Computed values

[r²SCAN] SrNiF6 (R-3): lowest zone-centre optic mode frequency (negative when imaginary) = 101.7 cm-1, mean clamped-ion dielectric constant = 2.691, orientationally averaged refractive index in the long-wavelength limit = 1.641
[EAM (force field)] Ni-Au compound Ni2Au (I4/mmm): lowest zone-centre optic mode frequency (negative when imaginary) = 127.0 cm-1
[PET-OMAD-S (machine-learned potential)] B4PAsSb2 (R3m): lowest zone-centre optic mode frequency (negative when imaginary) = 74.95 cm-1
[r²SCAN] InGa2Sb3 (I-4m2): lowest zone-centre optic mode frequency (negative when imaginary) = 45.74 cm-1, mean phonon thermal conductivity κ_ph at a temperature of 300 K = 14.78 W m-1 K-1, κ_lat ⊥ c at 300 K = 16.19 W m-1 K-1, lattice contribution to the c-axis thermal conductivity at 300 K = 11.95 W m-1 K-1, mean phonon thermal conductivity κ_ph at 300 K, excluding phonon-isotope scattering = 14.96 W m-1 K-1
[PBEsol] V5Mo (C2/m): lowest zone-centre optic mode frequency (negative when imaginary) = 180.0 cm-1
[WC] cesium iron fluoride CsFeF6 (R-3m), constrained to the CsOsF6 lattice: lowest zone-centre optic mode frequency (negative when imaginary) = -42.79 cm-1
[PET-OMAD-S+D3(BJ) (machine-learned potential)] Ga2PSb (R3m), on the lattice of In2PSb: lowest zone-centre optic mode frequency (negative when imaginary) = 42.45 cm-1
[MACE-MPA-0 (machine-learned potential)] Ca2AuPd (P4/mmm): lowest zone-centre optic mode frequency (negative when imaginary) = 32.15 cm-1